Within PW91, anatase hafnia (remark: doubtful: it includes the strain energy of another functional's geometry) is found to have an E − E_fluorite of -94.19 meV/atom.